Boltzmann equation in r2SCAN+U run on PtVO₄ in Cmmm, temperature: 300 (remark: without scattering by spins) finished: mean lattice thermal conductivity at 300 K by the Boltzmann equation in r2SCAN+U = 47.42 W/(m K), lattice thermal conductivity in its worst direction at 300 K by the Boltzmann equation in r2SCAN+U = 32.26 W/(m K), ratio of the best direction's lattice thermal conductivity to the worst's at 300 K by the Boltzmann equation in r2SCAN+U = 2.33